Calculations on a (100)-oriented BaMg2AgSi surface (space group I4mm, #107) (d_slab = 9.1 Å) with HSE06 hybrid DFT yield a work function of 3.00 eV. Calculations on Zr2Fe3Ge (space group P63/mmc) with r2SCAN meta-GGA yield a lattice parameter along the a axis of 5.016 angstrom and a unit cell dimension c of 8.315 angstrom. When Zr2Fe3Ge (P63/mmc) is measured, a = 5.02, c = 8.169 Å (MgZn2 type). With HSE12, we obtain for a (010)-oriented MgCu2SiSSe3 surface (space group Cm, #8) (d_slab = 4.0 Å) a computed E_g (direct) of 3.698 eV. Calculations on RbLi2F3 (space group Immm, #71) with r2SCAN+SOC (remark: doubtful) yield a hole effective mass m_h* harmonically averaged over directions of 2.310 m0.